## atomically adsorbed hydrogen on bare β-Si₃N₄(0001), coverage 0.67 per nm²
r2SCAN+rVV10 results
remark: the surface is metastable, as it has a lower form
closest bonding distance of adsorbate H to surface N: 1.01 angstrom